{"compound": "*SiCl₃ → *SiCl₂ + *Cl over Ru(0001)", "method": "harmonic transition-state theory on optB88-vdW//rev-vdW-DF2", "remark": "the same calculation in rev-vdW-DF2 missed its lab check on barriers", "log10 of the forward rate coefficient in s⁻¹ at 200 °C": 11.4, "log10 of the forward rate coefficient in s⁻¹ at 300 °C": 11.7, "log10 of the forward rate coefficient in s⁻¹ at 400 °C": 11.9, "log10 of the site-normalized backward rate constant in s⁻¹ at unit coverages, 300 °C": 4.9}
{"compound": "scission of surface-bound NH₂NH into surface-bound NH₂ and NH on Cu(111)", "method": "harmonic transition-state theory on rev-vdW-DF2", "remark": "this method missed its lab check on barriers", "log10 of the forward rate coefficient in s⁻¹ at 200 °C": 4.2, "log10 of the forward rate coefficient in s⁻¹ at 300 °C": 5.9, "log10 of the forward rate coefficient in s⁻¹ at 400 °C": 7.1, "log10 of the site-normalized backward rate constant in s⁻¹ at unit coverages, 300 °C": -0.5}
{"compound": "the reaction Al(CH3)* → Al* + CH3* on Mo(111)", "method": "harmonic transition-state theory on RPBE//rev-vdW-DF2", "log10 of the forward rate coefficient in s⁻¹ at 200 °C": 11.3, "log10 of the forward rate coefficient in s⁻¹ at 300 °C": 11.6, "log10 of the forward rate coefficient in s⁻¹ at 400 °C": 11.9, "log10 of the site-normalized backward rate constant in s⁻¹ at unit coverages, 300 °C": 11.0}
{"compound": "the reaction CH3CHCH2* → CH3CCH2* + H* on Ni-terminated δ-Ni2Si(100) (axes b < a < c)", "method": "harmonic transition-state theory on optB88-vdW//rev-vdW-DF2", "remark": "the same calculation in rev-vdW-DF2 missed its lab check on barriers", "log10 of the forward rate coefficient in s⁻¹ at 200 °C": 2.6, "log10 of the forward rate coefficient in s⁻¹ at 300 °C": 4.4, "log10 of the forward rate coefficient in s⁻¹ at 400 °C": 5.6, "log10 of the site-normalized backward rate constant in s⁻¹ at unit coverages, 300 °C": 9.5, "log10 γ at 300 °C, γ = reaction probability per gas-surface collision": -1.1}
{"compound": "formation of NH* and C* from CNH* on the Si/Ti termination of C54-TiSi₂(131) (cell axes ordered a < b < c)", "method": "harmonic transition-state theory on r²SCAN+rVV10//rev-vdW-DF2", "remark": "the same calculation in rev-vdW-DF2 missed its lab check on barriers", "log10 of the forward rate coefficient in s⁻¹ at 200 °C": 0.2, "log10 of the forward rate coefficient in s⁻¹ at 300 °C": 2.5, "log10 of the forward rate coefficient in s⁻¹ at 400 °C": 4.2}
{"compound": "the reaction (Cp)* + O* → cyclo[CCHCHCHCH]* + OH* on Ir(211)", "method": "harmonic transition-state theory on RPBE//rev-vdW-DF2", "base-10 logarithm of the per-site forward rate constant in s⁻¹ at 200 °C and unit coverages": -8.3, "base-10 logarithm of the per-site forward rate constant in s⁻¹ at 300 °C and unit coverages": -4.6, "base-10 logarithm of the per-site forward rate constant in s⁻¹ at 400 °C and unit coverages": -1.9, "log10 of the site-normalized backward rate constant in s⁻¹ at unit coverages, 300 °C": 1.7}
{"compound": "*CH₃C(CH)OH → *CH₃C(C)OH + *H over Rh(111)", "method": "harmonic transition-state theory on rev-vdW-DF2", "remark": "this method missed its lab check on barriers", "log10 of the forward rate coefficient in s⁻¹ at 200 °C": 13.0, "log10 of the forward rate coefficient in s⁻¹ at 300 °C": 13.1, "log10 of the forward rate coefficient in s⁻¹ at 400 °C": 13.1, "log10 of the site-normalized backward rate constant in s⁻¹ at unit coverages, 300 °C": 7.0}
{"compound": "the reaction CH2C(O)CHC(CH2)O* → CH2CCHC(CH2)O* + O* on Sc/Si-terminated ScSi(010) (axes c < a < b)", "method": "harmonic transition-state theory on optB88-vdW//rev-vdW-DF2", "remark": "the same calculation in rev-vdW-DF2 missed its lab check on barriers", "log10 of the forward rate coefficient in s⁻¹ at 200 °C": -3.3, "log10 of the forward rate coefficient in s⁻¹ at 300 °C": -0.5, "log10 of the forward rate coefficient in s⁻¹ at 400 °C": 1.5}
{"compound": "CH₃NH₂(a) → CH₃(a) + NH₂(a), CoSi₂(110), Co/Si termination", "method": "harmonic transition-state theory on optB88-vdW//rev-vdW-DF2", "remark": "the same calculation in rev-vdW-DF2 missed its lab check on barriers", "log10 of the forward rate coefficient in s⁻¹ at 200 °C": -6.8, "log10 of the forward rate coefficient in s⁻¹ at 300 °C": -3.4, "log10 of the forward rate coefficient in s⁻¹ at 400 °C": -0.9, "log10 of the site-normalized backward rate constant in s⁻¹ at unit coverages, 300 °C": -10.3, "log10 γ at 300 °C, γ = reaction probability per gas-surface collision": -10.0}
{"compound": "the reaction CH2NH* → CHNH* + H* on Al-terminated θ-CuAl2(001)", "method": "harmonic transition-state theory on optB88-vdW//rev-vdW-DF2", "remark": "the same calculation in rev-vdW-DF2 missed its lab check on barriers", "log10 of the forward rate coefficient in s⁻¹ at 200 °C": 0.0, "log10 of the forward rate coefficient in s⁻¹ at 300 °C": 2.4, "log10 of the forward rate coefficient in s⁻¹ at 400 °C": 4.0, "log10 of the site-normalized backward rate constant in s⁻¹ at unit coverages, 300 °C": 7.3, "log10 γ at 300 °C, γ = reaction probability per gas-surface collision": 0.0}
{"compound": "bond scission in SiBr₂* yielding SiBr* + Br* on hexagonal MoSi₂(101̄1) terminated by Si atoms", "method": "harmonic transition-state theory on rev-vdW-DF2", "remark": "this method missed its lab check on barriers", "log10 of the forward rate coefficient in s⁻¹ at 200 °C": 11.0, "log10 of the forward rate coefficient in s⁻¹ at 300 °C": 11.2, "log10 of the forward rate coefficient in s⁻¹ at 400 °C": 11.4, "log10 γ at 300 °C, γ = reaction probability per gas-surface collision": 0.0}
{"compound": "reaction Ti(CH3CH(CH3)O)4(NH2)* → Ti(CH3CH(CH3)O)3(NH2)* + CH3CH(CH3)O* on N/Ti-terminated TiN(100)", "method": "harmonic transition-state theory on r²SCAN+rVV10//rev-vdW-DF2", "remark": "the same calculation in rev-vdW-DF2 missed its lab check on barriers", "log10 of the forward rate coefficient in s⁻¹ at 200 °C": -1.5, "log10 of the forward rate coefficient in s⁻¹ at 300 °C": 1.1, "log10 of the forward rate coefficient in s⁻¹ at 400 °C": 3.0, "log10 of the site-normalized backward rate constant in s⁻¹ at unit coverages, 300 °C": 0.8}
{"compound": "CH₃CHO* → CH₃CO* + H* on Ru/Si-terminated RuSi(110) with the CsCl structure", "method": "harmonic transition-state theory on RPBE//rev-vdW-DF2", "log10 of the forward rate coefficient in s⁻¹ at 200 °C": 10.2, "log10 of the forward rate coefficient in s⁻¹ at 300 °C": 10.8, "log10 of the forward rate coefficient in s⁻¹ at 400 °C": 11.2, "log10 of the site-normalized backward rate constant in s⁻¹ at unit coverages, 300 °C": 7.7, "log10 γ at 300 °C, γ = reaction probability per gas-surface collision": -8.3}
{"compound": "elementary step SiHN(C(CH₃)(NCH₃))(CH₃)* → SiH* + Me-amd* on the silicon-terminated (111) surface of NiSi₂", "system": "Me-amd: N,N'-dimethylacetamidinate", "method": "harmonic transition-state theory on rev-vdW-DF2", "remark": "this method missed its lab check on barriers; the barrier may be too low, as DFT didn't follow the whole path", "log10 of the forward rate coefficient in s⁻¹ at 200 °C": 6.8, "log10 of the forward rate coefficient in s⁻¹ at 300 °C": 8.0, "log10 of the forward rate coefficient in s⁻¹ at 400 °C": 8.9, "log10 of the site-normalized backward rate constant in s⁻¹ at unit coverages, 300 °C": 7.7}
{"compound": "reaction Ru(cyclo[C(CHCH3)CHCHCHCH])* → Ru* + cyclo[C(CHCH3)CHCHCHCH]* on Al-terminated RuAl(100) precovered with 7.4 Al per nm²", "system": "simulation cell of 1.07 nm² in the surface plane", "method": "harmonic transition-state theory on r²SCAN+rVV10//rev-vdW-DF2", "remark": "the same calculation in rev-vdW-DF2 missed its lab check on clean surfaces' barriers; a lower path, on which other bonds change too, may exist; only an estimate, as no saddle converged", "log10 of the forward rate coefficient in s⁻¹ at 200 °C": -11.1, "log10 of the forward rate coefficient in s⁻¹ at 300 °C": -6.8, "log10 of the forward rate coefficient in s⁻¹ at 400 °C": -3.8}
{"compound": "reaction Mo(N(CH3)2)4* + H* → Mo(N(CH3)2)3* + HN(CH3)2* on Si-terminated Mo3Si(110)", "method": "harmonic transition-state theory on RPBE//rev-vdW-DF2", "remark": "an adsorbed state has a lower form, perhaps behind a barrier; the program warned about an electronic state; only an estimate, as no saddle converged", "base-10 logarithm of the per-site forward rate constant in s⁻¹ at 200 °C and unit coverages": -1.9, "base-10 logarithm of the per-site forward rate constant in s⁻¹ at 300 °C and unit coverages": 0.8, "base-10 logarithm of the per-site forward rate constant in s⁻¹ at 400 °C and unit coverages": 2.8}
{"compound": "CH₃CH* → CH₂CH* + H* on the Al-terminated Al₃Ta(110) surface", "method": "harmonic transition-state theory on r²SCAN+rVV10//rev-vdW-DF2", "remark": "the same calculation in rev-vdW-DF2 missed its lab check on barriers", "log10 of the forward rate coefficient in s⁻¹ at 200 °C": 0.9, "log10 of the forward rate coefficient in s⁻¹ at 300 °C": 2.9, "log10 of the forward rate coefficient in s⁻¹ at 400 °C": 4.4, "log10 of the site-normalized backward rate constant in s⁻¹ at unit coverages, 300 °C": 8.2}
{"compound": "the reaction CH2CHCHCCCH2* → CH2CCCHCHCH* + H* on Al/Ir-terminated IrAl(110)", "method": "harmonic transition-state theory on RPBE//rev-vdW-DF2", "log10 of the forward rate coefficient in s⁻¹ at 200 °C": 6.9, "log10 of the forward rate coefficient in s⁻¹ at 300 °C": 8.0, "log10 of the forward rate coefficient in s⁻¹ at 400 °C": 8.8, "log10 of the site-normalized backward rate constant in s⁻¹ at unit coverages, 300 °C": 5.6, "log10 γ at 300 °C, γ = reaction probability per gas-surface collision": 0.0}
{"compound": "loss of one H atom from adsorbed CH₃C(CH)NCHCHN to the Al/Ni-terminated NiAl(110) surface, leaving CH₃C(C)NCHCHN* and H*", "method": "harmonic transition-state theory on rev-vdW-DF2", "remark": "this method missed its lab check on barriers", "log10 of the forward rate coefficient in s⁻¹ at 200 °C": 5.5, "log10 of the forward rate coefficient in s⁻¹ at 300 °C": 6.8, "log10 of the forward rate coefficient in s⁻¹ at 400 °C": 7.7, "log10 of the site-normalized backward rate constant in s⁻¹ at unit coverages, 300 °C": 8.2}
{"compound": "the reaction Sc(Me-amd)* → Sc(CH3NC(CH3)NCH2)* + H* on Al/Sc-terminated Al3Sc(111)", "system": "Me-amd: N,N'-dimethylacetamidinate", "method": "harmonic transition-state theory on r²SCAN+rVV10//rev-vdW-DF2", "remark": "the same calculation in rev-vdW-DF2 missed its lab check on barriers", "log10 of the forward rate coefficient in s⁻¹ at 200 °C": 2.2, "log10 of the forward rate coefficient in s⁻¹ at 300 °C": 3.9, "log10 of the forward rate coefficient in s⁻¹ at 400 °C": 5.2, "log10 of the site-normalized backward rate constant in s⁻¹ at unit coverages, 300 °C": 4.5}
{"compound": "the reaction W((CH3)3CN)2* → W((CH3)3CN)* + (CH3)3CN* on Si-terminated tetragonal WSi2(112)", "method": "harmonic transition-state theory on RPBE//rev-vdW-DF2", "remark": "a much lower path may exist", "log10 of the forward rate coefficient in s⁻¹ at 200 °C": -3.0, "log10 of the forward rate coefficient in s⁻¹ at 300 °C": -0.1, "log10 of the forward rate coefficient in s⁻¹ at 400 °C": 1.9, "log10 of the site-normalized backward rate constant in s⁻¹ at unit coverages, 300 °C": -2.5}
{"compound": "MoF₂* decomposition to MoF* + F* over Mo/N-terminated β-Mo₂N(001)", "method": "harmonic transition-state theory on rev-vdW-DF2", "remark": "this method missed its lab check on barriers", "log10 of the forward rate coefficient in s⁻¹ at 200 °C": 6.5, "log10 of the forward rate coefficient in s⁻¹ at 300 °C": 7.8, "log10 of the forward rate coefficient in s⁻¹ at 400 °C": 8.7, "log10 of the site-normalized backward rate constant in s⁻¹ at unit coverages, 300 °C": 8.7}
{"compound": "AlH(CH₃)₂F* → AlH(CH₃)F* + CH₃* on Al-terminated Al₃Ti(110)", "method": "harmonic transition-state theory on rev-vdW-DF2", "remark": "this method missed its lab check on barriers", "log10 of the forward rate coefficient in s⁻¹ at 200 °C": 8.8, "log10 of the forward rate coefficient in s⁻¹ at 300 °C": 9.2, "log10 of the forward rate coefficient in s⁻¹ at 400 °C": 9.5, "log10 of the site-normalized backward rate constant in s⁻¹ at unit coverages, 300 °C": 8.7}
{"compound": "the reaction Co(EtCp)2* → Co(EtCp)* + (EtCp)* on Al/Co-terminated CoAl(110)", "method": "harmonic transition-state theory on r²SCAN+rVV10//rev-vdW-DF2", "remark": "the same calculation in rev-vdW-DF2 missed its lab check on barriers; the energy of spin polarization is rev-vdW-DF2's; DFT didn't follow the whole path; the slab's lower magnetic state isn't used", "log10 of the forward rate coefficient in s⁻¹ at 200 °C": -0.3, "log10 of the forward rate coefficient in s⁻¹ at 300 °C": 2.0, "log10 of the forward rate coefficient in s⁻¹ at 400 °C": 3.7, "log10 of the site-normalized backward rate constant in s⁻¹ at unit coverages, 300 °C": -10.3, "log10 γ at 300 °C, γ = reaction probability per gas-surface collision": -1.9}